Calculated properties

- spinel manganese ferrite (space group Fd-3m): r2SCAN+U+rVV10, Reuss's bound at 300 K KR (300 K, r2SCAN+U) 170.6 GPa; vs lab value: bulk modulus 185 GPa (spinel)